DFT results

Within PBEsol on HSE06 geometries, a nearest-neighbor Ti$_{Ga}$–Ge$_{Ga}$ pair in β-Ga$_2$O$_3$ (charge +1, spin 1/2, on the Ga site with 4 O at a mean 1.84 Å and the Ga site with 6 O at a mean 2.00 Å, about C1 symmetry, nucleus: Ga with 6 O at 1.93 to 2.04 Å, 3.11 Å from the atom with the most spin) is found to have a ⁶⁹Ga nuclear quadrupole coupling eQV_zz/h of 14.4 MHz and a Voronoi spin population of the atom of 0.012 electrons.

As on N's site next to Mn on Ga's site in wurtzite GaN [P63mc] (charge -1, spin 5/2, about C3v symmetry, nucleus: Ga with 4 N at 1.96 to 1.98 Å, 5.66 Å from the atom with the most spin) was studied in HSE06, where its ⁶⁹Ga nuclear quadrupole coupling eQV_zz/h equals 9.61 MHz, its η$_Q$ equals 0.00, its Voronoi spin population of the atom equals 0.005 electrons and its integrated d spin density inside the atomic PAW sphere equals 0.001 electrons.

Within r2SCAN on HSE06 geometries, a nearest-neighbor V$_{Al}$–Ga$_{Al}$ pair in theta-Al$_2$O$_3$ (charge -2, spin 1/2, on the Al site with 4 O at a mean 1.77 Å and the Al site with 4 O at a mean 1.77 Å, about C1 symmetry, nucleus: Ga with 4 O at 1.82 to 1.88 Å, part of the defect, 6.04 Å from the atom with the most spin) is found to have a ⁶⁹Ga nuclear quadrupole coupling eQV_zz/h of 20.1 MHz and a Voronoi spin population of the atom of 0.000 electrons.